Task: estimate the r2SCAN+rVV10 result for a free-standing Hf0.5Zr0.5O2 slab (parent phase: monoclinic P21/c, orientation: (110), cation layers: 8) (Hf and Zr in alternate planes, with 1 NH3 taken up on each face per 38 Å² cell) (remark: not checked against measurements; sensitive to the arrangement of H).
Answer: ⟨d(NH3–cation)⟩ for NH3 bound to 1 cation (higher-vacuum-level surface) 2.36 Å, atoms-in-molecules (AIM) charge averaged over NH3 species bonded to 1 cation on the face with the higher-lying vacuum level 0.05 e, mean d(M–O_2c) on the higher-E_vac face 2.01 Å, Bader charge averaged over O atoms bound to 2 cations on the face of higher vacuum level -1.28 e, mean d(M–O_3c) on the higher-E_vac face 2.11 Å and Bader charge averaged over O atoms bound to 3 cations on the face of higher vacuum level -1.32 e

Q: What does r2SCAN give for Os on Ni's site in Ni2Si [Pnma] (the lowest of the inequivalent sites) (remark: not checked against measurements)?
A: The Os impurity formation energy, referenced to bulk Os and bulk Ni is 0.70 eV.

Task: estimate the ωB97X-D3(BJ) result for the gas-phase insertion CrO2Cl2 + SiCl2 → CrO2(SiCl3)Cl (remark: a species has a lower, rearranged form).
Answer: Cr Hirshfeld charge (product) 0.58 e and Si Hirshfeld charge (product) 0.26 e

Task: estimate the r2SCAN+rVV10 result for one Cl2 molecule in amorphous SiO2 of ordinary density, built by bond switching (at one cell's lowest site, centred 2.79 Å from the nearest atom of the undisturbed glass, closest contact Cl to O 3.02 Å, at rest) (remark: the glass is a bond-switching model).
Answer: molecular Bader charge 0.01 e, molecular bond distance d_mol 1.980 Å, maximum atomic displacement of the glass 0.41 Å and host strain energy 0.13 eV

Task: estimate the r2SCAN result for a Zn atom (bonded to 5 O; to 4 O without the defect; 2.52 Å from the defect) at interstitial H (charge -1; as a hydroxyl; nearest metals Zn at 2.5 Å, Zn at 2.6 Å, Zn at 2.7 Å, Zn at 2.7 Å and Zn at 2.8 Å) in amorphous In-Zn mixed oxide with a molar In-to-Zn ratio of 1:3 (remark: not checked against measurements; a learned potential made the glass; it may ionize in a larger cell; metals trap two of the electrons, and in HSE06 such forms are almost never as stable as charge +1; includes a lasting rearrangement of the glass; without the cell's charged background, about 0.2 eV higher per unit of positive charge; with the core hole its sign may differ).
Answer: initial-state Zn 1s core-level binding energy shift relative to the Zn average in the defect-free film 0.34 eV and initial-state Zn 1s core-level binding energy shift relative to the same atom in the defect-free structure -0.19 eV

Q: What does r2SCAN+rVV10 give for an isolated slab with 6 metal-atom layers built from bulk ferroelectric Pca21 ZrO2 in the (001) orientation (polar axis c, 1×2 cell, with 2 × (OH⁻ added on the positive face and H⁺ added on the negative face), doped with 1 La for Zr and 1 interstitial H per 53 Å² cell, dopants in the outermost cation layer at the polarization's negative face) (remark: not checked against measurements)?
A: The E_sol (from H2O and hexagonal La2O3, releasing m-ZrO2) is -2.098 eV per La.

Q: What does rev-vdW-DF2 give for CH3C(CH)O* → CH3CCH* + O* on Ir(100) (remark: not checked against measurements)?
A: The ΔE of reaction with adsorbates at infinite separation is -0.37 eV.

Task: estimate the r2SCAN result for nitrogen-site phosphorus paired with fluorine at an interstitial site in α-GaN (charge +3, C1 symmetry, local vibrational mode: the 4th highest of 5, mainly a stretch of Ga-F, in a phonon gap) (remark: its lab check passed, but had no case like this; the structure may be metastable in r2SCAN).
Answer: Δω_harm (¹⁴N → ¹⁵N at an N site 1.71 Å from the defect P) -2.5 1/cm

Task: estimate the HSE06 result for hydrogen interstitial defect in amorphous In-Ga-Zn oxide of metal composition In:Ga:Zn = 2:1:1 (mean over samples, Fermi level at the conduction band minimum, against ½H2) (remark: a learned potential made the glass; the activation energy is too high, to judge by measurements).
Answer: formation energy of the most stable site plus percolation barrier for migration, charge +1 0.08 eV

Q: What does DD-r2SCAN give for S on Ge's site next to Sn on Ge's site in diamond-cubic Ge [Fd-3m] (in its lowest form at each charge)?
A: The ε(+/0) − Ev is 0.47 eV, the rate of change with pressure of ET − EV for the (+1/0) level is -17 meV/GPa and the pressure dependence of the (+1/0) level depth below EC, d(EC − ET)/dP is 66 meV/GPa.

Q: What does RPBE//rev-vdW-DF2 give for the reaction Ru(acac)2(CO)2* → Ru(acac)2(CO)* + CO* on Ru(10-11) (acac: acetylacetonate) (remark: this method puts whole depositions too far uphill)?
A: The ΔE of reaction with adsorbates at infinite separation is -1.01 eV.

Task: estimate the r2SCAN+rVV10 on rescaled rev-vdW-DF2 geometries result for F in-diffusion at Co/Si-terminated CoSi2(110) (1.2 F atoms/nm², from its most stable site up to 2.15 Å deep to that 2.15 to 4.3 Å deep) (remark: not checked against measurements; not the effective barrier, as the route passes a lower minimum that would trap the atom).
Answer: saddle-point energy relative to the initial site, ZPE not included 0.24 eV

Q: What does r2SCAN+rVV10 give for the band of the Mo-O stretch of O bonded to Mo and two Ti (mixed with the symmetric Mo-O stretch of O bonded to Mo and Ti; one mode per cell) at the reacting site after the step MoO2Cl* → MoO2* + Cl* (earlier: MoO2Cl2 dissociates at its bond to Cl) on adsorbate-free anatase TiO2(101) (1.2 nm² cell) (remark: the product may have lower forms; less sure, as it couples to atoms that were held)?
A: The participation of the named motion in the band is 62 %.

Task: estimate the r2SCAN result for O interstitial near the amorphous Al2O3/amorphous InGaZnO4 interface (6.0 Å into the amorphous InGaZnO4 from interface 2, bonded to 2 O at charge +2, bonded to 1 Ga + 3 In + 1 Zn at charge -2, Fermi level at the VBM of amorphous InGaZnO4, against O2 molecules) (remark: one site in one model; not checked against measurements).
Answer: E^f (q = -1) 2.09 eV

Task: estimate the r2SCAN+rVV10 result for the etch step *Hf + *OH + HF(g) + H2O(g) → *Hf-F + H2O(g) + H2O(g) (HF turning OH into H2O, with H2O as the proton's relay) on aminated monoclinic HfO2(001) with bridging NH2 and OH densities of 3.8 and 3.8 nm⁻² (1.06 nm² cell) (remark: not checked against measurements; a barrierless path may exist; other bonds change too; the path doesn't form the gaseous product; the surface is metastable, as it has a lower form).
Answer: backward barrier from the adsorbed product state 0.82 eV

Task: estimate the ωB97X-D3(BJ) result for RuCl4 + Si2Cl6 → Ru(SiCl3)Cl3 + SiCl4 (silylation, gas phase) (remark: a ground state's spin is unsure).
Answer: 298 K reaction entropy at 1 bar -10.7 J/(mol K) and zero-point energy correction to the reaction enthalpy 2.0 kJ/mol